DFT results

Formula & Space group & System & Functional & Remark & Electron effective mass [m_0] & measured \\
\hline
calcite-type scandium borate & - & at 3 GPa & LDA & - & 1.36 & - \\
rhombohedral HfSiC2 & R3m & uniaxially strained by +2% along [0001] & rSCAN & - & 0.62 & - \\
cubic potassium bismuthide & - & - & r²SCAN & - & 0.10 & - \\
rhombohedral KYTe2 & R-3m & in the KLaTe2 lattice & PBEsol & - & 0.57 & - \\
zinc-blende AlAs & F-43m & -0.8% biaxial strain in the (111) plane & PBE & - & 0.32 & unstrained AlAs (F-43m): electron mass 0.71 m_e (low temperature) \\
cubic ordered CuI0.75Cl0.25 & P-43m & - & PBEsol & - & 0.16 & - \\
zincblende boron nitride & - & under biaxial strain of -1% in the (111) plane & LDA & - & 0.38 & - \\
2H-Si0.5Ge0.5 & - & under biaxial strain of -1.6% in the (0001) plane & PBEsol & doubtful: the gap is so narrow that the bands may be inverted & 0.25 & - \\
beta-cristobalite silicon dioxide & I-42d & under uniaxial strain of +2% in the [001] direction, other dimensions fixed & r²SCAN & - & 0.54 & SiO2 (amorphous): electron mass 0.5 m_e (film, tunnelling effective mass, thermally grown thin oxide, Fowler-Nordheim tunnelling) \\
tetragonal yttrium tantalate & I41/amd & - & PBE & - & 0.61 & - \\
rhombohedral ordered Sc0.5In0.5N & R-3m & sheared by +5.4% between the [0001] and [1-100] axes & r²SCAN & - & 0.70 & - \\
TlSe-type thallium indium disulfide & - & - & PBEsol & - & 0.37 & - \\
hexagonal ScAgO2 & P63/mmc & - & LDA & - & 0.59 & - \\
NaCl-type calcium selenide & - & - & PBE & - & 0.40 & - \\
half-Heusler titanium cobalt antimonide & - & - & LDA & - & 2.12 & - \\
CdCl2-type CdBr2 & R-3m & - & r2SCAN+D3(BJ) & - & 0.29 & - \\
tetragonal Al2BP3 & I-4m2 & uniaxially strained by +0.5% along [100] & optB86b-vdW & - & 0.34 & - \\
indium(III) phosphide & - & - & LDA+SOC & - & 0.05 & electron mass 0.08 m_e (cubic) \\
trigonal zinc silicon nitride & P3m1 & at 1.5 GPa & PBEsol & - & 0.24 & - \\
rocksalt strontium sulphide & Fm-3m & under biaxial strain of +1.5% in the (001) plane & r²SCAN & doubtful & 0.43 & - \\
SiC & P3m1 & at 7.5 GPa & GFN1-xTB (tight binding) & - & 0.59 & SiC (α, wurtzite, P63mc) at ambient pressure: electron mass 0.6 m_e \\
α-quartz beryllium fluoride & - & - & PBEsol & - & 0.66 & - \\
B1 barium sulphide & - & under biaxial strain of -0.75% in the (111) plane & GLLB-SC & - & 0.46 & - \\
cubic ordered Sr0.25Ca0.75Te & Pm-3m & - & PBEsol & - & 0.33 & - \\